[DFT-r2SCAN] Y2PtIn8 (P4/mmm): magnetic moment = 0.0 Bohr magnetons per atom